First-principles data

Compound  Space group  Theory  Energy of formation [eV/atom]
Ca5Ga2N4  Cmce  PET-MAD-S 1.6+D3(BJ) (machine-learned potential)  -1.01